Computed values

With hybrid DFT (HSE06), we obtain for the bromine interstitial defect at the interface formed by Si0.75Ge0.25 on the (001) face of silicon (1.69×10¹⁴ per cm²) (remark: the alloy is an ordered stand-in) an energy relative to the main interface site (as an interstitial, in the interior of Si) of 0.14 eV, an energy relative to the main interface site (as an interstitial, in the interface) of 0.00 eV and an energy relative to the main interface site (as an interstitial, in the interior of Si0.75Ge0.25) of -0.03 eV. Calculations on a trigonal HfSe2 (0001)/cubic CdTe (110) stack with r2SCAN+rVV10 with HSE06 band edges yield a valence offset (film less substrate) of -0.34 eV and a conduction offset (film less substrate) of -0.64 eV. Calculations on the Si (111)–Au2Pb interface with r2SCAN with HSE06 band edges (remark: this method failed its lab check) yield an electron barrier of 0.74 eV and a hole barrier of 0.38 eV. With a dielectric-dependent hybrid with spin–orbit coupling, we obtain for the interface of NaTa0.25Nb0.75O3 with AgTaO3 on AgTaO3(001) a hole barrier from the first layer into the second of -0.658 eV, a calculated first layer's gap of 3.499 eV and a calculated second layer's gap of 3.324 eV. With r2SCAN with HSE06 band edges, we obtain for ZrO2 covered by largely disordered Ir3Pb (remark: a learned potential made the glass; doubtful) a hole barrier of 3.244 eV. Calculations on ZrO2 covered by largely disordered AgRe, with 7 O/nm² at the interface with DFT (r2SCAN) (remark: a learned potential made the glass; this method failed its lab check) yield an effective work function of 5.156 eV. With r2SCAN+rVV10, we obtain for hexagonal Tm (0001)/trigonal Pd3P2S8 (0001) a shortest distance across of 2.59 Å and an interface dipole of -1.62 eV. Calculations on hexagonal BN (0001)/cubic NbN (100) with r2SCAN+rVV10 (remark: an idealized interface; this method failed its lab check) yield an inverse interface capacitance with frozen ions of -0.1 m²/F and an added equivalent oxide thickness with frozen ions of 0.0 Å. With r2SCAN+rVV10, we obtain for Os(0001) on Sn-ended CaSnO3(010) (orthorhombic perovskite structure) (remark: this method failed a lab check: a work of adhesion's change between two substrates) a work of separation of 2.46 J/m², a work of adhesion (at most twice the metal's surface energy) of 2.46 J/m² and a contact angle of 109 degrees. Calculations on trigonal Sb2Te (0001)/trigonal BaZnO2 (0001) with r2SCAN+rVV10 (remark: this method failed a lab check: work of separation) yield a work of separation of 0.75 J/m². Calculations on ZrO2 covered by largely disordered Ba3Cd, with 4.5 O/nm² at the interface with DFT (r2SCAN) (remark: a learned potential made the glass) yield a work function of the parted electrode of 2.709 eV. With HSE06 with spin–orbit coupling, we obtain for the interface of AlAs0.625P0.375 with GaAs0.3125P0.6875 on AlAs0.625P0.375(001) an electron barrier from the first layer into the second of 0.307 eV, a hole barrier from the first layer into the second of -0.500 eV, a calculated first layer's gap of 2.026 eV and a calculated second layer's gap of 1.834 eV. Calculations on a tetragonal Ba2SnO4 (001)/tetragonal NdOCl (001) stack with r2SCAN+rVV10 with HSE06 band edges (remark: 4f levels left out) yield a valence offset (film less substrate) of 3.15 eV and a conduction offset (film less substrate) of 1.63 eV. Calculations on I41/amd YSi2(001) on P63/mmc WS2(0001) with r2SCAN+rVV10 yield a shortest distance across of 3.00 Å and an interface dipole of 0.05 eV. Calculations on a hexagonal InGaO3 (11-20)/rhombohedral BaTiO3 (11-20) stack with r2SCAN+rVV10 with HSE06 band edges yield a valence offset (film less substrate) of -0.41 eV and a conduction offset (film less substrate) of -0.78 eV. With r2SCAN with HSE06 band edges, we obtain for ErAu on ZnSe(110) (remark: this method failed its lab check; 4f levels left out) an electron barrier of 0.08 eV and a hole barrier of 2.21 eV. Calculations on P213 RhSi(110) on Fm-3m LiBr(110) with r2SCAN+rVV10 (remark: this method failed a lab check: work of separation) yield a work of separation of 0.34 J/m². With r2SCAN+rVV10, we obtain for TaN (10-11) [P-6m2]/cubic La2O3 (110) a shortest distance across of 2.00 Å and an interface dipole of 3.81 eV. With DFT (r2SCAN), we obtain for the Si (001)–Ag3Sb interface an interface energy of 0.71 J/m². Calculations on Al2O3 on top of InGaAs2 (001) with r2SCAN with hybrid band edges (remark: a learned potential made the glass; this method failed its lab check) yield a hole barrier of 3.65 eV and a photoemission threshold of 3.47 eV. Calculations on the 6H-SiC (000-1)–Nb4N5 interface with DFT (r2SCAN) yield an interface energy of 0.76 J/m². With r2SCAN+rVV10, we obtain for orthorhombic Ga (111)/rhombohedral RbNdS2 (10-14) a shortest distance across of 2.35 Å and an interface dipole of 1.61 eV. Calculations on HfO2 covered by largely disordered HfRu, with 7 O/nm² at the interface with r2SCAN with HSE06 band edges (remark: a learned potential made the glass; doubtful) yield a hole barrier of 3.941 eV. Calculations on cubic MgO (100) with a monoclinic NbAs2 (20-1) overlayer with r2SCAN+rVV10 with HSE06 band edges (remark: this method failed a lab check: a barrier's change between two metals on one substrate) yield an electron barrier of 4.95 eV and a hole barrier of 1.74 eV.